compound, space group, system, experiment, method, remark, E_surf [J m⁻²]
monoclinic Ba5Bi2O2, C2/m, "(001)-oriented surface, 15.5 Å film", -, LDA, -, 0.6
rhombohedral bismuth triselenide, R-3c, "(0001)-oriented surface, 9.7 Å film", -, HSEsol, doubtful: it includes the strain energy of another functional's geometry, 0.4
SmMnSi, P4/nmm, "(100) surface, 7.8 Å film", -, MACE-MPA-0 (machine-learned potential), -, 1.2
monoclinic Ga6P5Sb, Cm, "(010)-oriented surface, 5.9 Å film", -, r2SCAN, -, 1.0
iridium, -, "(311)-oriented surface, 10.4 Å film", -, HSE06, doubtful: it includes the strain energy of another functional's geometry, 3.3
tetragonal LaRu2Si2N, I4/mmm, "(100)-oriented surface, 10.2 Å film", -, HSE06, doubtful: it includes the strain energy of another functional's geometry, 2.1
TaMo7, R-3m, "(10-10) surface, 5.1 Å film", -, PBEsol, -, 3.3
tetragonal SrSiAs2, I-42d, "(110)-oriented surface, 10.1 Å film", -, r2SCAN, -, 0.6
tetragonal VWPd4, P4/mmm, "(101)-oriented surface, 10.6 Å film", -, N12, doubtful: it includes the strain energy of another functional's geometry, 2.3
tetragonal Co2Cu2Al, I4/mmm, "(001)-oriented surface, 14.2 Å film", -, PBEsol, -, 1.9
cubic Zr2TiAl, Fm-3m, "(110)-oriented surface, 7.2 Å film", -, r2SCAN+D3(BJ)-ATM, -, 1.9
cubic ytterbium dodecaboride, Fm-3m, "(001)-oriented surface, 7.5 Å film", -, r2SCAN, -, 3.9
orthorhombic zinc telluride, Pmmn, "(010)-oriented surface, 13.2 Å film", "ZnTe (F-43m): surface energy 0.56 J/m² ((110) face, fracture energy, fracture experiments)", PBEsol, -, 0.2
trigonal AcScTeO6, P312, "(11-20)-oriented surface, 5.4 Å film", -, MACE-MPA-0 (machine-learned potential), -, 1.0
monoclinic Hf2PtGe2, C2/m, "(010)-oriented surface, 4.0 Å film", -, r2SCAN, -, 1.7
tetragonal silver thioarsenate, I-42m, "(100)-oriented surface, 14.1 Å film", -, optPBE-vdW, doubtful: it includes the strain energy of another functional's geometry, 0.4
Cd4SSe3, C2/m, "(010) surface, 3.9 Å film", -, HSE06, doubtful: it includes the strain energy of another functional's geometry, 0.3
orthorhombic Cu2CdSiS2Se2, Fmm2, "(110)-oriented surface, 5.5 Å film", -, BEEF-vdW, doubtful: it includes the strain energy of another functional's geometry, 0.4
Mg3BN3, P63/m, "(0001) surface, 6.7 Å film", -, HSE06, -, 0.7
CrCo5Al4, P4/mmm, "(101) surface, 11.1 Å film", -, MACE-MPA-0 (machine-learned potential), -, 2.6
tetragonal Li2PbGeSe4, I-42m, "(100)-oriented surface, 6.8 Å film", -, r2SCAN, -, 0.3
HfZrO4, Pc, "(010) surface, 5.0 Å film", -, MACE-MPA-0 (machine-learned potential), -, 1.3
monoclinic PtAu3In2, C2/m, "(100)-oriented surface, 12.7 Å film", -, r2SCAN, -, 0.9
Ga3Al2P4Sb, Cm, "(010) surface, 3.9 Å film", -, HSE06, -, 0.6
tetragonal PtNi2Ga, I-4m2, "(100)-oriented surface, 3.7 Å film", -, HSE06, doubtful: it includes the strain energy of another functional's geometry, 1.9
HfZrCN, I-4m2, "(100) surface, 4.6 Å film", -, r2SCAN+SOC, doubtful: it includes the strain energy of another functional's geometry, 1.8
tetragonal MoRuAl, I4mm, "(110)-oriented surface, 4.2 Å film", -, HSE12s, doubtful: it includes the strain energy of another functional's geometry, 2.7
hexagonal Y3PtPd2In3, P-62m, "(10-10)-oriented surface, 6.6 Å film", -, PBEsol, -, 1.4
orthorhombic Y3GaSe2, Immm, "(010)-oriented surface, 5.7 Å film", -, r2SCAN+rVV10, doubtful: it includes the strain energy of another functional's geometry, 0.9
hexagonal Cu11Al, P-62m, "(10-10)-oriented surface, 11.4 Å film", -, SevenNet-0 (machine-learned potential), -, 1.5
LaPdSn, P-62m, "(10-10) surface, 6.6 Å film", -, HISS, doubtful: it includes the strain energy of another functional's geometry, 1.2
rhombohedral Co3Ni2, R-3m, "(10-11)-oriented surface, 8.5 Å film", -, N12, doubtful: it includes the strain energy of another functional's geometry, 2.6